r2SCAN molecular dynamics predicts that the P knock-on in gallium monophosphide (GaP) in F-43m, cubic (bonded to 4 Ga, 144-atom cell at 0 K, kicked about 3° off [110], 33° from pointing at a bonded neighbour, on a line that passes 0.2 Å from the P atom 3.9 Å ahead, one trajectory after a recoil of 15.7 eV) has a primary knock-on atom (PKA) kinetic energy Ek at a simulation time of 40.01 fs of 3.18 eV, a primary knock-on atom (PKA) kinetic energy Ek at a simulation time of 57.92 fs of 1.47 eV, a primary knock-on atom (PKA) kinetic energy Ek at a simulation time of 86.61 fs of 0.30 eV, a primary knock-on atom (PKA) kinetic energy Ek at a simulation time of 133.57 fs of 0.85 eV, a primary knock-on atom (PKA) kinetic energy Ek at a simulation time of 192.74 fs of 0.56 eV and a primary knock-on atom (PKA) kinetic energy Ek at a simulation time of 291.88 fs of 0.53 eV.